r2SCAN gives Si on In's site next to interstitial H in zinc-blende InP (space group F-43m) (charge 0, C3v symmetry, local vibrational mode: the highest of 7, mainly a stretch of Si-H) (remark: the neighbours' giving way would lower it by roughly 2%) an anharmonic fundamental wavenumber without mode coupling of 1828 cm⁻¹, an anharmonic v = 0 → 2 transition wavenumber of 3571 cm⁻¹, an anharmonic fundamental ν01 after H → D isotopic substitution of 1329 cm⁻¹, a hydrogen-to-deuterium ratio of anharmonic vibrational wavenumbers of 1.376 and a relative frequency shift due to anharmonicity Δν_anh/ν_harm of -4.5 %.
r2SCAN+rVV10 predicts that a lone N ad-atom on Hf(0001) (remark: this method missed its lab check on barriers; the program warned about an electronic state; the slab's magnetism may be an artefact) has a minimum activation energy for surface diffusion by hopping of 1.094 eV.
dielectric-dependent range-separated hybrid r2SCAN predicts that tin adatom on a single layer of InSe in vacuum, with no substrate (remark: such values missed their lab check) has a trap level Et − Ev (+2/+1) of 0.90 eV, a trap depth Ec − Et (+2/+1) of 2.28 eV, a (+2/+1) charge transition level relative to the vacuum level of -6.04 eV, a trap level Et − Ev (+1/0) of 1.99 eV, a trap depth Ec − Et (+1/0) of 1.19 eV and a (+1/0) charge transition level relative to the vacuum level of -4.96 eV.
PBEsol predicts that the fcc Cu Σ7(111) twist GB with a solute Mg atom (Γ = 1/1.16 atoms/nm²) (remark: only its sign in r2SCAN was checked against measurements) has a Rice-Wang change in work of separation per solute atom, solute at its most stable site on either fracture surface (negative if embrittling) of -0.42 eV.
r2SCAN+rVV10 predicts that the reaction O-Co(C5H5)* + H2O → O-Co(OH)* + CpH (co-reactant's ligand exchange; following O-H* + CoCp2 → O-Co(C5H5)* + CpH; the grafted Co is bonded to two O of the surface) on hydroxylated monoclinic HfO2(-111) with 2.3×10¹⁴ cm⁻² terminal and 2.3×10¹⁴ cm⁻² bridging OH groups (periodic surface cell, 1.31 nm²) has a zero-point correction to Ea from the adsorbed state of -0.12 eV, a ZPE correction to the apparent activation barrier, measured from the separated reactants of -0.02 eV, a ZPE correction to the adsorption energy of the unreacted adsorbed state of 0.10 eV and a ΔZPE of reaction (separated reactants → separated products) of 0.03 eV.
rev-vdW-DF2 gives the reaction IrCl(CO)* → IrCl* + CO* on Si-terminated IrSi(011) (axes b < a < c) precovered with 2.5 Cl per nm² (cell cross-section 1.57 nm^2) (remark: this method missed its lab check on clean surfaces' barriers; an adsorbed state may be short-lived) an activation energy from the adsorbed reactant of 1.13 eV.
rev-vdW-DF2 gives MoF6* dissociation into MoF5* and F* on Si-terminated Mo3Si(110) with 7.4 preadsorbed Cl atoms per nm² (cell cross-section 1.35 nm^2) (remark: this method missed its lab check on clean surfaces' barriers; the layer rearranges into a higher form than its reference, and a lower one may exist) an activation energy from the adsorbed reactant of 0.16 eV.
r2SCAN-D4//ωB97X-D3(BJ) gives the gas-phase dissociative ionization e⁻ + BMe2(NiPr2) → BMe(NiPr2) + CH3⁺ + 2 e⁻ (remark: not checked against measurements) a thermodynamic threshold energy at 0 K of 13.99 eV.
r2SCAN gives V_As near the interface of coherently strained Al0.25Ga0.75As on GaAs(001) (7.8 Å from interface 2 on the Al0.25Ga0.75As side, at a site with 1 Al and 3 Ga nearest neighbours) (remark: one site in one model; not converged with the cell's size; the same calculation in HSE06 missed its lab check) an effective Hubbard correlation energy U of the defect at charge -1 of 0.44 eV and an effective Hubbard correlation energy U of the defect at charge -2 of -0.02 eV.
harmonic transition-state theory on r2SCAN+rVV10//rev-vdW-DF2 gives the reaction Ru(EtCp)2* → Ru(cyclo[C(CH2CH3)CCHCHCH])(EtCp)* + H* on Ru(10-15) precovered with 5.9 O per nm² (1.69 nm² cell) (remark: the same calculation in rev-vdW-DF2 missed its lab check on clean surfaces' barriers; the layer rearranges into a higher form than its reference, and a lower one may exist; an adsorbate's ring lies on the surface, and has nearly left its metal; an adsorbed state may be short-lived; the search may have missed a lower arrangement of the layer; may be too fast, as any rise to the separated fragments isn't counted) a log10 of the rate constant of the forward reaction in s⁻¹ at 200 °C of 5.5, a log10 of the rate constant of the forward reaction in s⁻¹ at 300 °C of 6.9 and a log10 of the rate constant of the forward reaction in s⁻¹ at 400 °C of 7.9.
r2SCAN ΔSCF predicts that an O atom (neighbours Ga at 1.88 Å (which has 5 O), Zn at 1.98 Å (6 O), Ga at 1.99 Å (5 O), Zn at 2.13 Å (5 O)) in Ga-Zn-O in the amorphous phase (Ga:Zn at. ratio 2:1) (non-defective cell, melt-quench realization 3) (remark: not checked against measurements; a learned potential made the glass) has a XPS chemical shift ΔEb of the O 1s level relative to its mean in the defect-free film of -0.73 eV.
HSE06-D3(BJ)//r2SCAN+rVV10 gives the etch step (*N)2(*NH)Si(CF3) + HCl(g) → (*N)2(*NH)SiCl + CHF3(g) (HCl replacing CF3) on β-Si3N4(0001) with 6.0 NH2 and 6.0 NH per nm² (1.50 nm² cell) (remark: r2SCAN+rVV10 missed its lab check on barriers; a higher saddle may lie on the way; a proton is already shared or passed in the adsorbed state) a forward barrier from the adsorbed state of 3.15 eV.
optB88-vdW//rev-vdW-DF2 gives the transfer of one iodine atom from AlI3* to the surface, leaving AlI2*, on Al/Co-terminated CoAl(110) at an initial coverage of 14.3 Al* per nm² (cell cross-section 0.91 nm^2) (remark: the same calculation in rev-vdW-DF2 missed its lab check on clean surfaces' barriers) an activation energy from the adsorbed reactant of 0.06 eV, an ETS − E(gas-phase reactant) of -2.73 eV and a difference in gas-referenced transition-state energy between the covered and clean surfaces (covered − clean) of 0.54 eV.
DD-RSH-CAM predicts that Zr on Ce's site in ceria (CeO2) (space group Fm-3m) has a zero-phonon energy for electron capture at a centre of charge +3 of 3.78 eV, a structural relaxation energy after a defect of charge +3 captures an electron of 1.51 eV, an average phonon energy for electron capture in charge state +3 of 91 meV, a classical barrier for nonradiative electron capture in the +3 charge state of 0.86 eV, a vertical emission energy for radiative electron capture by the +3 state of 2.28 eV and a PL band width W(300 K) for electron capture by the +3 state of 0.90 eV.
r2SCAN+rVV10 gives a free-standing (110)-cut membrane of rutile-structured TiO2 (P42/mnm) comprising 6 cationic layers ((2×1) surface supercell, unpassivated, 2 Sm_Ti + 1 V_O per 38 Å², dopants in the top cation layer) (remark: not checked against measurements; includes a lasting rearrangement of the host) an average bond-vector distortion on doping, cation layer 1 counted from the dopant side of 1.14 angstrom, an average bond-vector distortion on doping, cation layer 2 counted from the dopant side of 0.28 angstrom, an average bond-vector distortion on doping, cation layer 3 counted from the dopant side of 0.10 angstrom, an average bond-vector distortion on doping, cation layer 4 counted from the dopant side of 0.05 angstrom, an average bond-vector distortion on doping, cation layer 5 counted from the dopant side of 0.03 angstrom and an average bond-vector distortion on doping, cation layer 6 counted from the dopant side of 0.01 angstrom.
r2SCAN predicts that an In atom (neighbours O at 2.00, 2.05, 2.07 and 2.08 Å; nearest metal Ga at 3.17 Å; 2.9 Å from the defect) at an O vacancy holding one H (charge 0; as H on metal; the missing O was bonded to 2 In and 1 Zn; nearest metals Zn at 1.9 Å, In at 1.9 Å, In at 2.9 Å, In at 2.9 Å and Ga at 3.2 Å) in amorphous mixed oxide of indium, gallium and zinc in the atomic proportions 4:2:3 (remark: a learned potential made the glass; this form is never the stable one in HSE06) has a spin-up minus spin-down s-electron count in the atomic PAW sphere of -0.001 electrons, a spin-up minus spin-down p occupancy of the atom's PAW sphere of -0.001 electrons and a d-projected spin population within the atomic PAW sphere of 0.000 electrons.
ωB97X-D3(BJ) gives the homogeneous gas reaction HfI4 + GeH3 → HfI3 + GeH3I (abstraction route) a R_Hf–I (reacting bond in reactant 1) of 2.64 angstrom, a Mayer bond order of the first reactant's reacting hafnium–iodine bond of 1.26 and a Hirshfeld charge of Hf in the first reactant of 0.39 e.
HSE06 ΔSCF on r2SCAN geometries predicts that the nearest metal to an H on metal at an O vacancy holding one H (charge +1) in amorphous mixed oxide of indium, gallium and zinc in the atomic proportions 1:3:6 (remark: not checked against measurements; a learned potential made the glass; without the cell's charged background, about 0.2 eV higher per unit of positive charge; some sites include a lasting rearrangement of the glass) has a Ga 2p binding energy minus its mean value in the defect-free film (averaged over 13 Ga sites) of 0.19 eV, a lowest Ga 2p binding energy shift among 13 Ga sites with respect to the Ga average in the defect-free film of -0.20 eV, a Ga 2p core-level shift (CLS) from the mean Ga 2p BE of the defect-free film, maximum across the 13 sites that are Ga of 0.58 eV, a Zn 2p binding energy minus its mean value in the defect-free film (averaged over 9 Zn sites) of 0.45 eV, a lowest Zn 2p binding energy shift among 9 Zn sites with respect to the Zn average in the defect-free film of 0.14 eV and a Zn 2p core-level shift (CLS) from the mean Zn 2p BE of the defect-free film, maximum across the 9 sites that are Zn of 0.69 eV.
PBEsol on HSE06 geometries predicts that the Y-F pair (Y_Ge–F_O) in α-quartz GeO2 (space group P3121) (charge -1, spin 1/2, about C1 symmetry, nucleus: O with 2 Ge at 1.74 to 1.77 Å, 3.41 Å from the atom with the most spin) (remark: this charge is never the stable one) has a Fermi contact hyperfine coupling a_iso of ¹⁷O of -16.4 MHz, an A_dip(¹⁷O) (A∥ = A_iso + 2A_dip) of -0.65 MHz, an electric quadrupole interaction constant eQV_zz/h of O-17 of -7.07 MHz and a site spin magnetisation (Voronoi-cell integration) of 0.016 electrons.
r2SCAN gives an O atom (bonded to 2 In and 1 Zn; 3.65 Å from the defect) at interstitial H (charge +1; as a hydroxyl; nearest metals In at 2.5 Å, Ga at 2.5 Å, Zn at 2.9 Å, In at 2.9 Å and In at 3.1 Å) in amorphous mixed oxide of indium, gallium and zinc in the atomic proportions 5:1:3 (remark: not checked against measurements; a learned potential made the glass; includes a lasting rearrangement of the glass; without the cell's charged background, about 0.2 eV higher per unit of positive charge; with the core hole its sign may differ) an initial-state O 1s core-level shift (CLS) from the mean O binding energy in the defect-free film of -0.33 eV and an O 1s BE shift (initial state only, same atom, defective minus pristine) of 0.05 eV.
PBEsol on r2SCAN geometries gives dissolved Bi in Ta4N5 (tantalum nitride) (space group I4/m) (rich limits from the elemental reference phases or the onset of spontaneous vacancy formation, neglecting secondary compound phases) (remark: not checked against measurements; this route is in doubt) an equilibrium activation energy for diffusion by the interstitial mechanism, relative to its most stable site (Ta-rich limit) of 6.00 eV and an equilibrium activation energy for diffusion by the interstitial mechanism, relative to its most stable site (N-rich limit) of 7.48 eV.
PBEsol on r2SCAN geometries predicts that K substituting for Mo (K_Mo) in MoSi2 (molybdenum silicide) (space group I4/mmm) (rich limits from the elemental reference phases or the onset of spontaneous vacancy formation, neglecting secondary compound phases) (remark: not checked against measurements; may not be converged with the cell's size) has a dissolution energy of K from bulk K (Mo-rich) of 8.42 eV and a dissolution energy of K from bulk K (Si-rich) of 6.62 eV.
HSE06 predicts that Li substituting for Be (Li_Be) in wurtzite BeO (space group P63mc) (M_tot = 1 μ_B at q = 0, M_tot = 0 μ_B at q = -1) (remark: such values missed their lab check) has an effective mode energy in charge state 0, one-dimensional 0/-1 configuration coordinate of 75 meV, an E(q = -1, Req of q = 0) − E(q = -1, Req of q = -1) of 1.46 eV, a Huang–Rhys factor S for relaxation in charge state -1 from the geometry of charge state 0 of 14, an effective mode energy in charge state -1, one-dimensional 0/-1 configuration coordinate of 99 meV and a PL band width W(0 K) for electron capture by the 0 state of 0.93 eV.
r2SCAN+rVV10 predicts that a Se vacancy plus one F atom near the interface of amorphous HfO2 on monolayer WSe2 (at a depth of 1.6 Å in single-layer WSe2 from interface 1) (remark: one site in one model; includes a wider rearrangement of the stack; its depth differs with its charge; not checked against measurements) has a binding energy (positive if bound) relative to interstitial F 1.8 Å into the amorphous HfO2 (Fermi level at the CBM of monolayer WSe2) of 0.62 eV.
r2SCAN+rVV10//rev-vdW-DF2 predicts that the dissociation of adsorbed SiCl4 into adsorbed SiCl3 and Cl on N-covered, Si-terminated tetragonal WSi2(112) (7.2 N nm⁻²) (cell cross-section 1.24 nm^2) (remark: the same calculation in rev-vdW-DF2 missed its lab check on clean surfaces' barriers; the surface itself rearranges; the barrier may be too high, as the path starts above the reactants' lowest state; the saddle has no imaginary mode on a rigid slab; the layer rearranges into a higher form than its reference, and a lower one may exist) has an activation energy from the adsorbed reactant of 1.57 eV and a transition-state energy relative to the separately adsorbed products of 2.86 eV.
r2SCAN+rVV10 gives the band of the rock of CH3 bonded to Si (mixed with the antisymmetric Si-C stretch of CH3 bonded to Si; motion of the slab's own bonds; the 3rd highest in wavenumber of 3 such; 2 modes per cell) at the reacting site before the step O-SiMe3* + SiH2(NEt2)2 → O-SiH2(NEt2)* + SiMe3(NEt2) (earlier: SiMe3(NMe2) binds at O-H and loses NMe2 as HNMe2) on α-cristobalite SiO2(101) surface with 4.9 single silanol groups per nm² (supercell cross-section 1.6 nm²) (remark: not checked against measurements; less sure, as it couples to atoms that were held) an infrared band strength per cell for out-of-plane polarisation of 1.8 km/mol.
ωB97X-D3(BJ) predicts that gaseous Si(OMe)3(acac)⁻ (doublet, anion of: (acetylacetonato)trimethoxysilane) has a q_Hirshfeld(Si) of 0.53 e, a lowest Hirshfeld charge on a single methoxo ligand of -0.32 e, a highest sum of Hirshfeld atomic charges within one methoxide ligand of -0.26 e, a stockholder (Hirshfeld) charge of the coordinated acetylacetonate of -0.68 e, a Hirshfeld spin on Si of 0.02 and a minimum Hirshfeld α − β electron population of a single OMe ligand of 0.00.
ωB97M(2) with measured sublimation enthalpies and rev-vdW-DF2's formation energy of the solid predicts that the reaction Cu(hfac)(cod)(g) + 3/2 Al(CH3)2Cl(g) + 7/3 H2(g) → CuAl(s) + 1/2 AlCl3(g) + cod(g) + 7/3 C2H2(g) + 2 CO(g) + 4/3 CH3(g) + 6 HF(g) (cod: 1,5-cyclooctadiene, hfac: hexafluoroacetylacetonate) (remark: the same calculation in ωB97M-V missed its lab check) has a ΔH_rxn(298 K) of 6.17 eV.
rev-vdW-DF2 predicts that the reaction cyclo[C(CCHO)CCHCHCH]* → cyclo[C(CCH)CCHCHCH]* + O* on Rh(211) precovered with 15.0 O per nm² (cell cross-section 1.07 nm^2) (remark: not checked against measurements; the surface itself rearranges; the layer rearranges into a higher form than its reference, and a lower one may exist; the search may have missed a lower arrangement of the layer) has a ΔE_rxn (species adsorbed separately) of 1.67 eV.
rev-vdW-DF2 gives an ordered monolayer of the carboxylic acid C7H6O2 (R-COOH → RCOO* + H*, R = phenyl, H* on a surface anion) on bare tetragonal SrTiO3(001), SrO-ended (3.3 molecules per nm², 1 per cell) (remark: this kind of calculation missed its lab check; such tilts were far too large) a tilt angle of the tails relative to the surface normal of 48 deg.
HSE06 on r2SCAN geometries predicts that a Ga atom (bonded to 5 O; 2.80 Å from the defect) at interstitial H (charge -1; as H on metal; nearest metals Ga at 1.5 Å, Ga at 2.7 Å, Ga at 2.8 Å, Ga at 2.9 Å and Ga at 3.1 Å) in In-Ga-O in the amorphous phase (In:Ga at. ratio 1:5) (remark: such values missed their lab check; a learned potential made the glass; usually not the lowest form at this charge; the sign means little, as η is near 1) has a ⁷¹Ga NMR quadrupolar coupling parameter C_Q of -25.8 MHz.
r2SCAN+rVV10 gives a shorted capacitor of wurtzite AlN (0001) between IrAl(110) electrodes (8 cation planes thick, CsCl-type IrAl strained to fit the film, abrupt single-domain model, polarized from bottom to top, with one N vacancy in the outermost layer at the bottom interface, one per 83 Å², neutral cell, planes counted from the interface that the polarization points away from) (remark: not checked against measurements; the electrode is strained by up to 5.8%; an electrode reconstructed) a change in band position relative to the Fermi level in cation plane 1 on introducing the defect of -0.02 eV, a change in band position relative to the Fermi level in cation plane 2 on introducing the defect of -0.02 eV, a change in band position relative to the Fermi level in cation plane 3 on introducing the defect of -0.01 eV, a change in band position relative to the Fermi level in cation plane 4 on introducing the defect of -0.01 eV, a change in band position relative to the Fermi level in cation plane 5 on introducing the defect of 0.00 eV and a change in band position relative to the Fermi level in cation plane 6 on introducing the defect of 0.00 eV.